First-principles data

PBEsol ΔSCF on r²SCAN+rVV10 geometries predicts that an F atom (bonded to C; F-C 1.36 Å) of intact adsorbed hexafluorobutadiene on clean monoclinic ZrO2(-111) slab (areal coverage of 0.75 per square nanometer) (remark: its lab check passed, but had no case like this; at best metastable, as a reacted form is lower) has a binding energy Eb of the fluorine 1s level with respect to the vacuum level of the surface without adsorbates (calibrated to one measured line) of 691.75 eV.
r²SCAN predicts that an O atom (bonded to 1 Ga and 3 Zn; 3.92 Å from the defect) at interstitial H (charge +1; as a hydroxyl; nearest metals Ga at 2.3 Å, In at 2.5 Å, Zn at 2.5 Å, In at 2.8 Å and In at 3.4 Å) in amorphous InGaZnO4 (remark: such values missed their lab check; a learned potential made the glass; includes a lasting rearrangement of the glass) has a ¹⁷O C_Q of -2.68 MHz and an EFG asymmetry parameter η of 0.85.
LAK on r²SCAN geometries gives a Zn atom (bonded to 4 O at 1.94 to 1.99 Å) in amorphous InZnO_x (In/Zn = 1/3) (pristine, quenched model 6) (remark: such values missed their lab check; a learned potential made the glass) a ⁶⁷Zn quadrupolar coupling constant C_Q of -12.2 MHz.
HSE06 on r²SCAN geometries gives the O atom (of those within 4 Å) whose 1s level changes most at an O vacancy holding one H (charge +1) in amorphous InZnO_x (In/Zn = 2/1) (remark: such values missed their lab check; a learned potential made the glass; some sites aren't minima in HSE06; some sites include a lasting rearrangement of the glass) a mean absolute value of C_Q(O-17) over the 7 sites bonded to 4 In of 2.28 MHz.
r²SCAN predicts that an O atom (bonded to 2 Ga and 1 Zn; 2.93 Å from the defect) at interstitial H (charge +1; as a hydroxyl; nearest metals Ga at 2.4 Å, Zn at 2.5 Å, Ga at 2.5 Å, Ga at 2.6 Å and Zn at 3.3 Å) in amorphous GaZnO_x (Ga/Zn = 2/1) (remark: not checked against measurements; a learned potential made the glass; without the cell's charged background, about 0.2 eV higher per unit of positive charge; with the core hole its sign may differ) has an O 1s binding energy shift in the initial-state approximation, relative to the O mean in the pristine film of 0.44 eV and a ΔEB(O 1s, initial state) with respect to the same site in the defect-free cell of 0.34 eV.
RPBE on rescaled r²SCAN geometries predicts that cleavage through a sheet of Zn on Rh sites in the (111) plane of Rh in Fm-3m (4.0 Zn per nm² or 1 per 4 primitive cells of the plane, neutral cell, cut between atomic planes 2.19 Å apart) (remark: not checked against measurements; may be of another magnetic state) has a W_sep(with Zn) − W_sep(pure) per Zn atom for rigid cleavage of -0.35 eV, a σ_max of the rigid traction–separation curve (estimated at the r²SCAN peak position) of 27.6 GPa and a relative change in peak traction compared with the pure crystal, estimated at the r2SCAN peak opening of -7.4 %.
ωB97M-V//ωB97X-D3(BJ) predicts that the gas-phase dissociation Sc(NH2)(OiPr)2 → Sc(OiPr)2 + NH2 (remark: not checked against measurements) has a BDE at 0 K of 4.25 eV.
LAK ΔSCF on r²SCAN geometries predicts that an O atom (neighbours Ga at 1.86 Å (which has 4 O), Ga at 1.88 Å (4 O), Zn at 2.04 Å (4 O); 3.5 Å from the defect) at an O vacancy (charge 0; the missing O was bonded to 2 Ga and 1 Zn; nearest metals Ga at 1.2 Å, Ga at 1.7 Å, Zn at 2.7 Å, Ga at 3.1 Å and Zn at 3.3 Å) in amorphous GaZnO_x (Ga/Zn = 1/1) (remark: not checked against measurements; a learned potential made the glass) has an oxygen 1s core-level binding energy minus its mean value in the film without defects of 0.28 eV.
r²SCAN on r²SCAN+rVV10 geometries gives a Cl atom (bonded to Al, and to Al of the surface; Cl-Al 2.56 Å, Cl-surface Al 2.21 Å) of intact adsorbed AlCl3 on AlN(0001) with 3/4 ML of F (1 ML = one per top-layer Al atom) (areal coverage of 1.00 per square nanometer) (remark: the slab has an unscreened polarization field; partly dissociated, with a bond stretched by over 18%; at best metastable, as a reacted form is lower; a bond of the surface opens) a Cl Bader charge (ground state) of -0.79 e, a Bader atomic charge q(Cl) in the core-hole final state, hole charge counted of -0.01 e and a ΔN_Bader of the adsorbate (core-hole state minus ground state, overestimates charge transfer) of 0.17.
r²SCAN gives an In atom (bonded to 6 O; 3.39 Å from the defect) at an O vacancy (charge +2; the missing O was bonded to 2 In and 2 Zn; nearest metals In at 2.1 Å, Zn at 2.2 Å, In at 2.6 Å, Zn at 2.8 Å and In at 3.4 Å) in non-crystalline In–Ga–Zn oxide with [In]:[Ga]:[Zn] = 5:1:3 (remark: not checked against measurements; a learned potential made the glass; without the cell's charged background, about 0.2 eV higher per unit of positive charge; with the core hole its sign may differ) an In 1s binding energy shift in the initial-state approximation, relative to the In mean in the pristine film of 0.05 eV and a ΔEB(In 1s, initial state) with respect to the same site in the defect-free cell of -0.19 eV.
r²SCAN gives Ga_Ag at the fcc Ag Σ9 (221)[1-10] symmetric tilt grain boundary (uniaxial tensile strain along the GB normal at 0 K with fixed transverse dimensions, one gallium atom per 0.51 nm² of GB, bicrystal of 80 sites, 5.8 Å wide at its narrowest, 14 Å between GBs) (remark: not checked against measurements; a rearranged structure's, as it gave way in part first, so it may depend much on the loading steps; usually a few % past an instability) a theoretical strength σth (maximum normal stress in tension) of 8.6 GPa.
DD-r²SCAN predicts that a hydrogen interstitial complexed with a gallium-on-antimony antisite in GaSb-I (lowest-energy structure taken separately for each charge) (remark: not checked against measurements) has a relaxation volume at charge -1, Fermi level at the top of the valence band of 1.5 Å^3, a charge-state -1 relaxation volume, Fermi level pinned to the conduction band edge of -21.7 Å^3, a dE_f/dε_∥ ((001) biaxial strain, tension positive, charge state -1, EF = E_VBM) of -6 meV/%, a lowest slope of formation energy vs. tensile strain among defect orientations, uniaxial stress along [110], charge -1, Fermi level at the valence band maximum of -9 meV/% and a formation energy change per unit tensile strain under [110] uniaxial stress, highest value over orientations, q = -1, EF at the valence band maximum of 3 meV/%.